compound  space group  system  theory  remark  result
Na2O4PTl  I-42m  -  MN12-SX  -  computed electronic band gap 4.64 eV
NiYb  Pnma  (010) face, film thickness 11.7 Å  hybrid DFT (HSE06)  doubtful: it includes the strain energy of another functional's geometry  surface energy γ 1.09 J m-2
Hg2Mg2SSe3  Pm  -  DFT-PBEsol  -  volume 26.6 Å³ per atom
MgO3Si post-perovskite  Cmcm  manganese substitutional on silicon (Mn_Si), site fraction 1/6  DFT-PBEsol  -  M_tot per cell 3 μB; maximum local spin moment 2.644 μB
LaMg4Y  F-43m  lithium substitutional on magnesium (Li_Mg), site fraction 1/32  DFT (r2SCAN)  -  lattice parameter a 8.662 angstrom; doped-site bond distance d_avg, averaged over the 6 nearest neighbours 3.027 angstrom; ΔV_atom/V_atom -0.261 %
AlK3O3  C2/m  cadmium substitutional on aluminum (Cd_Al), site fraction 1/4  hybrid DFT (HSE06)  -  lattice parameter a 7.072 angstrom; length of lattice vector b 11.06 angstrom; c-axis lattice parameter 6.594 angstrom; doped-site bond distance d_avg, averaged over the 4 nearest neighbours 2.141 angstrom; ΔV_atom/V_atom 3.937 %
Co3GeHf2  -  thin film exposing the (10-10) face, roughly 9 angstroms thick, using the ordered phase's crystallographic axes, outermost cobalt atoms replaced by copper  HISS  -  computed electronic band gap 0.00 eV
In5MgSe8  I-4m2  neutral interstitial carbon (C_i), relative to the pure elements, supercell of 28 atoms  DFT-PBEsol  -  defect formation enthalpy ΔHf 3.72 eV
Ag5HfMg4  P4/mmm  -  DFT-PBEsol  -  D(E) averaged from about 0.2 eV below to about 0.2 eV above EF 0.449 states/eV per atom
Na2CuAs  Cmcm  neutral Cu vacancy, 32-atom cell  DD-RSH-CAM  -  computed HOMO-LUMO gap 0.000 eV
NbRu6Ta2Ti3  P-3m1  -  SOGGA11  -  D(E) averaged from about 0.4 eV below to about 0.4 eV above EF 1.101 states/eV per atom
PtZn3  C2/m  neutral Zn vacancy (site 1 of 3), 32-atom cell  hybrid DFT (HSE06)  -  D(E) averaged from about 0.4 eV below to about 0.4 eV above EF 0.255 states/eV per atom